Calculations on tetragonal PbSn₄S₅ (space group No. 139) (+0.75% biaxial strain in the (001) plane) with DFT-PBEsol yield a strain along the (001) plane normal of -0.151 %.
With DFT-PBE, we obtain for CdHgO2 (space group P4/mmm) (+1.5% biaxial strain in the (001) plane) a strain along the (001) plane normal of -1.965 %.